Calculated properties

Calculations on a (100)-oriented tetragonal NaZnSb surface (space group P4/nmm, tetragonal) (11.0-Å-thick slab) with LDA (VWN) yield a calculated band gap of 0.0 eV.
Calculations on monoclinic ordered Sc0.5In0.5N (space group C2/m, monoclinic) with vdW-DF2 yield a volume of 13 Å³/atom.
With GGA-PBEsol, we obtain for a B-on-C substitution (B_C) (next to 4 Nb and 2 Ta) in tetragonal ordered Ta0.5Nb0.5C (space group P4/mmm, tetragonal) (1/16 substitution) a density of states within about 0.4 eV of the Fermi level of 0.343 states/eV per atom.
Calculations on monoclinic Ir2PtNiSi4 (space group Pm, monoclinic) with GGA-PBE yield a lattice constant a of 5.417 Å, a lattice constant b of 3.494 Å and a lattice constant c of 6.011 Å.
Calculations on a neutral Te vacancy (V_Te) (site 2 of 4) in orthorhombic ordered W0.25Mo0.75Te2 (space group Imm2, orthorhombic) (pure-element reservoirs, 24-atom supercell) with r²SCAN+rVV10 (remark: doubtful: it includes the strain energy of another functional's geometry) yield a formation energy of 3.3 eV.
Calculations on Mn2NiO3 (space group P-3m1) with GGA-PBEsol yield a lattice constant a of 3.076 Å, a lattice constant c of 7.170 Å, a density of 6.120 g/cm³, a mean distance to the nearest neighbour of 2.117 Å and a shortest distance between two atoms of 2.092 Å.
Calculations on a (110)-oriented tetragonal BaSrBiCl surface (space group P4/mmm, tetragonal) (9.9-Å-thick slab) with HSE06 yield an electron affinity of 2.5 eV.
Calculations on orthorhombic Ag6LiInS4 (space group I222, orthorhombic) with PET-OMat-S (machine-learned potential) (remark: doubtful: it relaxed to a cell whose proportions differ from the given one's by over 8%) yield a shear modulus (Hill average) of 3.42 GPa, a Young's modulus (Hill average) of 9.89 GPa, a highest zone-centre vibration of the computed cell of 333.5 cm⁻¹, a Poisson's ratio (Hill average) of 0.447, a longitudinal speed of sound in a polycrystal of 2.661 km/s and a transverse speed of sound in a polycrystal of 0.821 km/s.
With LDA, we obtain for orthorhombic ordered Ba0.5Ca0.5Al2Ga2 (space group Cmmm, orthorhombic) (remark: doubtful: it includes the strain energy of another functional's geometry) an energy of mixing from BaCaAl8 and BaCaGa8 in the Cmmm structure of -64.47 meV/atom.
Calculations on KSn2Cl5 (space group I4/mcm) with r²SCAN yield a formation energy of -1.4 eV/atom.
With GGA-PBE, we obtain for a (100)-oriented tetragonal SrTiO3 surface (space group I4/mcm, tetragonal) (5.4-Å-thick slab) an electron affinity of 2.3 eV. In experiments on SrTiO3 (Pm-3m), the electron affinity is 3.9 eV.
With GGA-PBE, we obtain for a neutral vanadium vacancy (Vac_V) (3-fold site) in trigonal Ta2VN3 (space group P3, trigonal) (supercell of 36 atoms) a density of states within about 0.4 eV of the Fermi level of 0.259 states/eV per atom.